DFT results

HSE predicts that the neutral In_P defect (site 1 of 2) in AlIn3P3As in Cm, monoclinic (32 atoms per supercell, pure elements as reference) (remark: doubtful: it includes the strain energy of another functional's geometry) has a formation energy of 3.29 eV.
MACE-MPA-0 (machine-learned potential) gives the neutral Va_Sn defect in SnSiO3 in R-3, rhombohedral (30 atoms per supercell, pure elements as reference) a formation energy of 4.00 eV.